Task: estimate the HSE06 result for the (100) surface of K2NaI3 (space group Immm) (7.2 Å film).
Answer: E_surf 0.19 J/m2

Q: What does r²SCAN give for a neutral In monovacancy (9-fold site) in hexagonal In2AuNi3 (space group P-6m2, hexagonal) (cell size N_atoms = 36)?
A: The mean outward displacement of first-shell atoms from the defect site is -0.051 Å and the greatest distance moved by any host atom is 0.120 Å.

Task: estimate the PBEsol result for the (100) facet of tetragonal Sn2ZnPdSr (space group P4/nmm, tetragonal) (film thickness 9.1 Å).
Answer: WF 3.95 eV

Q: What does HSE06 give for a substitutional As impurity at the Se site in orthorhombic InHg2CsSe4 (space group I222, orthorhombic) (1 out of 16)?
A: The theoretical max. energy gap near E_F is 1.659 eV, the theoretical gap between the highest occupied and lowest unoccupied levels is 1.659 eV, the M_tot per cell is 1 Bohr magnetons and the largest atomic spin magnetic moment is 0.481 Bohr magnetons.

Task: estimate the HSE06 result for tetragonal Al5Ni2Co2Ir (space group P4mm, tetragonal).
Answer: density of electronic states g(E) within roughly 0.2 eV on either side of the Fermi level 0.238 states/eV per atom, spin polarisation in the vicinity of the Fermi level -4.35 % and largest atomic spin magnetic moment 1.274 Bohr magnetons

Q: What does AM05 give for the (101) facet of tetragonal Sr6Sb3O2 (space group I4/mmm, tetragonal) (film thickness 9.7 Å) (remark: doubtful)?
A: The WF is 2.49 eV.

Task: estimate the HSE06 result for tetragonal Cr2La3N6 (space group I4/mmm, tetragonal).
Answer: theoretical VBM–CBM gap 0.00 eV

Task: estimate the optPBE-vdW result for monoclinic Al6Ag6Ca (space group C2/m, monoclinic).
Answer: density of electronic states g(E) within roughly 0.4 eV on either side of the Fermi level 0.298 states/eV per atom

Q: What does HSE06 give for a substitutional K impurity at the La site (next to 12 Ge) in hexagonal IrLa2Ge3 (space group P6/mmm, hexagonal) (1 out of 8)?
A: The energy of substitution is 2.99 eV.

Q: What does HSE03 give for the (010) facet of monoclinic GaCd2CuS4 (space group Cm, monoclinic) (film thickness 3.9 Å)?
A: The E_vac − E_VBM is 5.92 eV.

Q: What does optPBE-vdW give for a substitutional Cr impurity at the Al site in hexagonal aluminum diboride (space group P6/mmm, hexagonal) (12.5% Cr doping) (remark: doubtful)?
A: The M_tot per cell is 1.325 Bohr magnetons and the largest atomic spin magnetic moment is 1.212 Bohr magnetons.

Task: estimate the PET-MAD-S 1.6 (machine-learned potential) result for triclinic Zn5Te2SSe2 (space group P1, triclinic).
Answer: cell volume per atom 24.2 A^3/atom

Task: estimate the PBEsol result for the (110) surface of Zr2NbAu (space group P4/mmm) (7.3 Å film).
Answer: E_surf 1.85 J/m2

Task: estimate the r²SCAN result for a substitutional Sb impurity at the Te site in hexagonal dipotassium ditelluride (space group P6_3/mmc, hexagonal) (1 out of 16).
Answer: unit cell dimension a 5.613 Å, cell length c 12.38 Å, mean dopant–nearest-neighbour distance 2.791 Å and ΔV/V (per-atom volumes) 0.252 %

Task: estimate the PBEsol result for a substitutional P impurity at the S site in rhombohedral Cu3BaS3 (space group R-3, rhombohedral) (1 out of 12).
Answer: density of electronic states g(E) within roughly 0.4 eV on either side of the Fermi level 0.618 states/eV per atom

Q: What does HSE06+D3(BJ) give for a sheet of monoclinic YClBr2 (space group C2/m, monoclinic) (5-layer stack)?
A: The theoretical VBM–CBM gap is 5.07 eV.

Task: estimate the HSE06 result for Cu3Si (space group Pmmn).
Answer: density of electronic states g(E) within roughly 0.4 eV on either side of the Fermi level 0.216 states/eV per atom

Task: estimate the r²SCAN result for gamma′-AlPt3.
Answer: cell volume per atom 14.7 A^3/atom

Q: What does r²SCAN give for the (110) facet of monoclinic Na4RbI5 (space group C2/m, monoclinic) (film thickness 8.8 Å)?
A: The E_surf is 0.22 J/m2.

Q: What does HSE06 give for the (10-10) surface of Nb2Co3Sn (space group P63/mmc) (12.9 Å film) (remark: doubtful: it includes the strain energy of another functional's geometry)?
A: The E_surf is 2.47 J/m2.

Task: estimate the PBEsol result for the (11-20) surface of Ti4SnN2O (space group P-6m2) (6.1 Å film).
Answer: E_surf 2.06 J/m2

Q: What does HSE06 give for the (001) facet of monoclinic Zn6Cu2Mn (space group C2/m, monoclinic) (film thickness 11.3 Å) (remark: not the ground state)?
A: The net magnetic moment μ is 0.45 μ_B/atom.

Task: estimate the HSE06 result for a substitutional Ga impurity at the Mn site in rhombohedral MnCdBr4 (space group R-3m, rhombohedral) (1 out of 4).
Answer: theoretical max. energy gap near E_F 0.941 eV, theoretical gap between the highest occupied and lowest unoccupied levels 0.485 eV, M_tot per cell 14.02 Bohr magnetons and largest atomic spin magnetic moment 4.560 Bohr magnetons

Task: estimate the r²SCAN+rVV10 result for orthorhombic Co5RuTa2 (space group Cmmm, orthorhombic).
Answer: ΔH_f -0.09 eV per atom

Q: What does HSE06 give for a neutral S monovacancy (site 2 of 4) in trigonal Zn3MgS2Se2 (space group P3m1, trigonal) (supercell size: 64 atoms, reference: pure elements)?
A: The formation enthalpy is 3.95 eV.

Q: What does r²SCAN+rVV10 give for a substitutional W impurity at the Si site in cubic calcium metasilicate perovskite (space group Pm-3m, cubic) (1 out of 8) (remark: doubtful: differences from other cells or methods may come from unequal k-meshes, smearings or other settings)?
A: The largest atomic spin magnetic moment is 0.989 Bohr magnetons.

Q: What does mBEEF give for D022 Pd3Nb (space group I4/mmm, tetragonal)?
A: The density of electronic states g(E) within roughly 0.4 eV on either side of the Fermi level is 0.470 states/eV per atom.

Q: What does PBEsol give for monoclinic RuSbS (space group P2_1, monoclinic)?
A: The m_h* (harmonic average over directions) is 0.634 m0.

Q: What does r²SCAN+D3(BJ) give for a sheet of trigonal CdAt2 (space group P-3m1, trigonal) (3-layer stack)?
A: The E_vac − E_VBM is 5.99 eV.

Task: estimate the PBEsol result for a neutral Al monovacancy (site 3 of 5) in tetragonal Al7MgBa2 (space group P-4m2, tetragonal) (supercell size: 30 atoms, reference: pure elements).
Answer: formation enthalpy 1.30 eV

Q: What does r²SCAN give for a neutral Au monovacancy (next to 6 Au, 4 Cu and 2 Ga) in triclinic Ga2Cu3Au6 (space group P-1, triclinic) (supercell size: 33 atoms, reference: pure elements)?
A: The formation enthalpy is 0.31 eV.

Q: What does PBEsol give for the (100) surface of AgGaS2 (space group Pmn21) (3.9 Å film)?
A: The electron affinity χ is 3.80 eV.